formula & symmetry & theory & mean separation ⟨d⟩ between potassium and its 4 closest neighbors [Å] \\
\hline
orthorhombic ordered Cs$_{0.5}$K$_{0.5}$AgO & Immm, no. 71 & DFT (PBEsol) & 2.821 \\